DFT results

monoclinic Ga2O3, P-for-O substitution (PO), threefold-coordinated O site with two tetrahedral Ga neighbors, +1 charge state, P displaced off-site, free-carrier scattering neglected, defect concentration 1×10²⁰ cm⁻³, directionally averaged by r2SCAN + T-matrix and Boltzmann transport (remark: this method missed its lab check on dopants that give free carriers; the defect's scattering is probably a little low) → lattice thermal conductivity κL at room temperature for a boundary mean free path of 20 nm 5.05 W m-1 K-1, lattice thermal conductivity κL at room temperature for a boundary mean free path of 100 nm 7.85 W m-1 K-1, lattice thermal conductivity κL at room temperature for a boundary mean free path of 1000 nm 12.0 W m-1 K-1
clean Si(001)-(2×1), reaction SiH4(g) → SiH3* + H* (dissociative adsorption; SiH3 goes to the Sb atom and H to the Si atom) at the two atoms of one dimer (bare Si and bare Sb), periodic surface cell, 2.36 nm² by rev-vdW-DF2//r2SCAN+rVV10 (remark: not checked against measurements) → adsorption energy before reaction (negative if bound) -0.28 eV, reaction energy at the most stable site found, from separated reactants to product -0.68 eV